SiSBr2 (space group C2/m) | rVV10 | average S-site bond length (first coordination sphere): 2.084 Å
BiSbS3 (space group Cm) | PBE+D3(BJ) | average S-site bond length (first coordination sphere): 2.820 Å